crystal; system; theory; remark; result
AlN (aluminium nitride); Ta_Al defect, charge -1, spin 3/2, about Cs symmetry, nucleus: Al with 4 N at 1.85 to 1.91 Å, 3.34 Å from the atom with the most spin; hybrid DFT (HSE06); sensitive to the k-mesh; "quadrupole coupling eQVzz/h of ²⁷Al -3.86 MHz; field-gradient asymmetry η 0.79; net spin on the atom (in its Voronoi cell) 0.018 electrons; net s spin on the atom (in its PAW sphere) 0.004 electrons; net p spin on the atom (in its PAW sphere) 0.005 electrons; net d spin on the atom (in its PAW sphere) 0.002 electrons"
Si-terminated MnP-type RhSi(011) (axes b < a < c) precovered with 20.2 Rh per nm² with adsorbed atomic Cl; A = 1.58 nm²; rev-vdW-DF2; this method missed its lab check on clean surfaces; "adsorption energy (negative if bound) -3.86 eV; change in adsorption energy from the clean surface (positive if weaker) -0.23 eV"
GaN (gallium mononitride); H_N defect, charge q = 0, off-site relaxation of H, quasi-interstitial beside the vacant site; r2SCAN + T-matrix; not checked against measurements; lowest resonant phonon-scattering frequency (sharp or broad, from the scattering phase shifts) 2.7 THz
cubic diindium trioxide; Zn_In-Mg_In, charge -1, spin 1/2, on the In site with 6 O at a mean 2.18 Å and the In site with 6 O at a mean 2.19 Å, about C1 symmetry, nucleus: Mg with 6 O at 2.10 to 2.18 Å, part of the defect, 2.18 Å from the atom with the most spin; DD-PBE0 on HSE06 geometries; "this charge is never the stable one; the isotropic part lacks core polarization"; "isotropic ²⁵Mg hyperfine coupling a 2.02 MHz; axial ²⁵Mg hyperfine coupling b (A∥ = a + 2b) -0.25 MHz"
single interstitial W atom in a-GeS₂; midgap Fermi level; r2SCAN+rVV10 on r2SCAN geometries; "not checked against measurements; a learned potential made the glass; no lower charge was tried; the guest binds to a flaw of the glass in some cells"; most stable charge state 0.00 e
a 2-atom In cluster on β-Si3N4(10-10) with 4.5 NH2 and 4.5 NH per nm²; unreacted with the surface; rev-vdW-DF2; "the same calculation in r2SCAN+rVV10 missed its lab check; may include a change of the surface itself"; energy of the heaped or upright form less the flat-lying form 0.23 eV
bare monoclinic ZrO₂(1̄11); reaction TiCl4 → TiCl3* + Cl* (dissociative adsorption), simulation cell of area 1.33 nm²; r2SCAN+rVV10; -; "highest occupied level of the slab (before the step, relative to vacuum) -6.88 eV; lowest unoccupied level of the slab (before the step, relative to vacuum) -2.72 eV; change in the cell's outward dipole (at the transition state, from the surface before the step) -0.65 e Å"
indium gallium oxide (amorphous, 1 In per 5 Ga); O atom (neighbours Ga at 1.84 Å (which has 4 O), In at 2.10 Å (6 O), In at 2.17 Å (5 O)), pristine structure from quench run 5, 1 eV line broadening, absolute energy scale set by the measured peak of ZnO; r2SCAN with a full core hole; "not checked against measurements; a learned potential made the glass"; "peak cross-section of the O K-edge absorption (1st of 4 peaks) 0.89 Mb; peak cross-section of the O K-edge absorption (2nd of 4 peaks) 0.87 Mb; peak cross-section of the O K-edge absorption (3rd of 4 peaks) 0.94 Mb; peak cross-section of the O K-edge absorption (4th of 4 peaks) 0.41 Mb"
gallium zinc oxide (amorphous, 1 Ga per 5 Zn); "O atom (bonded to 4 Zn; 3.82 Å from the defect) at interstitial H (charge +1; as a hydroxyl; nearest metals Zn at 2.3 Å, Zn at 2.5 Å, Zn at 2.5 Å, Zn at 2.6 Å and Zn at 2.7 Å)"; DFT (r2SCAN); "such values missed their lab check; a learned potential made the glass; the sign means little, as η is near 1"; "quadrupole coupling C_Q of ¹⁷O -1.96 MHz; field-gradient asymmetry η 0.97"
gallium zinc oxide (amorphous, 2 Ga per 1 Zn); "O atom (bonded to 3 Ga; 3.35 Å from the defect) at an O vacancy holding one H (charge -1; as H on metal; the missing O was bonded to 2 Ga and 1 Zn; nearest metals Zn at 1.8 Å, Ga at 1.8 Å, Ga at 2.4 Å, Ga at 3.0 Å and Ga at 3.2 Å)"; HSE06 on r2SCAN geometries; "such values missed their lab check; a learned potential made the glass; it may ionize in a larger cell; metals trap two of the electrons"; quadrupole coupling C_Q of ¹⁷O 4.20 MHz
single interstitial V atom in a-Ta₅₀N₃₂O₁₈; initial guess: largest voids, structure relaxed, mean across sites; DFT (r2SCAN); a learned potential made the glass; "Bader charge of V (at rest) 1.18 e; Bader volume of V (at rest) 10.5 Å³; magnetic moment of V (at rest) 1.20 μB; distance from V to its nearest atom (at rest) 1.99 Å"
the reaction CH3OH* → CH3O* + H* on Rh(111) precovered with 2.5 Me-amd per nm²; 1.57 nm² cell, Me-amd: N,N'-dimethylacetamidinate; optB88-vdW//rev-vdW-DF2; not checked against measurements; reaction energy (each species adsorbed separately) 0.05 eV